Simulation summary

HSE06@PBE gives SiCO$_4$ in No. 65 a calculated band gap of 4.33 eV.
LDA gives In$_2$GaScN$_4$ in No. 6 (lattice fixed to that of In$_2$GaAlN$_4$) a calculated band gap of 1.16 eV.
PBE gives ordered Al$_{0.5}$Ga$_{0.5}$Bi in No. 115 a calculated band gap of 0.00 eV.
HSE06 predicts that Sn2GeSi5 in Cmm2 has a calculated band gap of 0.71 eV.
LDA predicts that ordered Sc$_{0.5}$In$_{0.5}$N in No. 12 (biaxially strained by +0.5% in the (001) plane) has a calculated band gap of 1.36 eV.
PBEsol gives Ta$_2$W$_3$N$_5$ in No. 8 (biaxially strained by +3% in the (010) plane, cell otherwise fixed) a calculated band gap of 0.00 eV.
HSE06@PBE gives ordered Mg$_{0.5}$Cd$_{0.5}$Te in No. 122 a calculated band gap of 2.34 eV.
r2SCAN gives ordered Sn$_{0.5}$Ge$_{0.5}$ in No. 44 (under uniaxial strain of -2% in the [010] direction) a calculated band gap of 0.00 eV.